DFT results

Calculations on P on the Si site at the Si-terminated NiSi2(111)/Si-terminated 3C-SiC(111) coincidence interface (substitutional on Si (1.0 Å from the interface plane, one solute per 1.13 nm²), 9:13 commensurate cells, misorientation 13.9°, SiC strains 2.9% and 2.9%) with r²SCAN (remark: not checked against measurements; an idealized interface, with no sites tried inside the SiC) yield a ΔE_seg from a substitutional site in bulk NiSi2 (negative = attractive) of -0.58 eV.
Calculations on Cu at a Ni site of the [001] Σ5 (310) symmetric tilt grain boundary in C1 (CaF2-type) NiSi2 (Ni-site substitution at the site of greatest compression, GB area per solute 0.92 nm²) with r²SCAN (remark: not checked against measurements) yield a ΔE_seg from a substitutional site in bulk NiSi2 (negative = attractive) of -0.32 eV.
Calculations on S on a Si site at the Si-terminated NiSi2(111)/N-terminated TiN(111) coincidence interface (area per solute 0.88 nm², supercell with 7:12 surface cells, rotation angle 10.9°, in-plane strains in TiN of -2.8% and -2.8%) with RPBE (remark: not checked against measurements; an idealized interface, with no sites tried inside the TiN) yield an impurity segregation energy at the most favourable site with respect to a substitutional lattice site in bulk NiSi2 (negative = exothermic) of -1.01 eV.
Calculations on S replacing Ni at the coincident-site interface formed by Si-terminated NiSi2(111) and Ta-terminated WC-type TaN(0001) (most open Ni site, solute density 1/0.88 nm⁻², coincidence cell 7:12, twist 10.9°, ε(TaN) = -1%, -1%) with r²SCAN (remark: not checked against measurements; an idealized interface, with no sites tried inside the TaN; the solute relaxes over 1 Å off that site) yield a ΔE_seg from a substitutional site in bulk NiSi2 (negative = attractive) of -2.43 eV.